Calculated properties

Compound; Symmetry; Method; Volume [Å³/atom]
Ge2BiSbTe5; R3m; rVV10; 32.9
Ta2RhCo; P4/mmm; DFT-PBEsol; 14.5